First-principles data

PBE predicts that a neutral O vacancy in wurtzite ZnO [P63mc] (36-atom cell, Zn-rich) has a formation energy of 0.86 eV.